Calculated properties

1. trigonal CaCu2Sb2Sr (P-3m1), (11-20) surface plane, 6.8 Å thick film: PBE mean nearest-neighbor separation 2.753 Å, slab thickness d between the centres of the outermost atoms 4.873 Å, shortest nearest-neighbor distance 2.518 Å
2. rhombohedral BiGa2P (R3m), (11-20) surface plane, 8.4 Å thick film: PBE mean nearest-neighbor separation 2.483 Å, slab thickness d between the centres of the outermost atoms 7.568 Å, shortest nearest-neighbor distance 2.377 Å
3. monoclinic CoIrSi2 (P21), (001) surface plane, 4.6 Å thick film: PBE mean nearest-neighbor separation 2.333 Å, slab thickness d between the centres of the outermost atoms 2.883 Å, shortest nearest-neighbor distance 2.288 Å
4. tetragonal BaLi4P2 (I41/amd), (110) surface plane, 6.6 Å thick film: PBEsol mean nearest-neighbor separation 2.553 Å, slab thickness d between the centres of the outermost atoms 5.565 Å, shortest nearest-neighbor distance 2.388 Å
5. 2H-silver, (0001) surface plane, 7.3 Å thick film: PBE mean nearest-neighbor separation 2.920 Å, slab thickness d between the centres of the outermost atoms 4.754 Å, shortest nearest-neighbor distance 2.920 Å
6. rhombohedral CSiV2 (R-3m), (11-20) surface plane, 4.3 Å thick film: PBEsol mean nearest-neighbor separation 2.058 Å, slab thickness d between the centres of the outermost atoms 2.922 Å, shortest nearest-neighbor distance 1.938 Å
7. orthorhombic Na2Te (sodium telluride) (Pnma), (010) surface plane, 7.2 Å thick film: PBE mean nearest-neighbor separation 3.029 Å, slab thickness d between the centres of the outermost atoms 5.376 Å, shortest nearest-neighbor distance 2.980 Å
8. monoclinic LiNbO3 (lithium niobate) (C2/c), (001) surface plane, 4.9 Å thick film: r2SCAN mean nearest-neighbor separation 1.853 Å, slab thickness d between the centres of the outermost atoms 3.223 Å, shortest nearest-neighbor distance 1.781 Å
9. MoSeTe (P63mc), sheet, 1 layer: rVV10 mean nearest-neighbor separation 2.640 Å, separation of the outermost nuclei along the surface normal 3.516 Å, cell length a 3.472 Å
10. rhombohedral Au2In3Sn (R3m), (11-20) surface plane, 9.3 Å thick film: PBEsol mean nearest-neighbor separation 2.812 Å, slab thickness d between the centres of the outermost atoms 7.254 Å, shortest nearest-neighbor distance 2.760 Å
11. monoclinic NbO7ScY2 (Cm), (010) surface plane, 14.4 Å thick film: PBE mean nearest-neighbor separation 1.965 Å, slab thickness d between the centres of the outermost atoms 13.02 Å, shortest nearest-neighbor distance 1.820 Å
12. hexagonal GeLiTl (P63mc), (10-10) surface plane, 15.6 Å thick film: PBEsol mean nearest-neighbor separation 2.742 Å, slab thickness d between the centres of the outermost atoms 13.73 Å, shortest nearest-neighbor distance 2.517 Å